Simulation summary

one aluminum atom on free-standing monolayer 1H-MoSe<sub>2</sub> with one molybdenum vacancy by HSE06+rVV10 on r2SCAN+rVV10 geometries (remark: the same calculation in r2SCAN+rVV10 missed its lab check) -> binding energy (at its deepest site, against the free atom, positive if bound) 7.64 eV, energy relative to an adatom on the pristine sheet (at its deepest site) -6.15 eV
single Na atom on suspended single-layer 1H-MoS<sub>2</sub> with one V_S in the top face by r2SCAN+rVV10 (remark: this method missed its lab check) -> binding energy (at its deepest site, against the free atom, positive if bound) 2.54 eV, energy relative to the free atom (at the transition state for passing through) 5.16 eV, energy relative to bulk Na (at its deepest site) -1.41 eV, energy relative to bulk Na (at the transition state for passing through) 6.29 eV, energy relative to an adatom on the pristine sheet (at its deepest site) -1.05 eV, energy relative to an adatom on the pristine sheet (at the transition state for passing through) 6.65 eV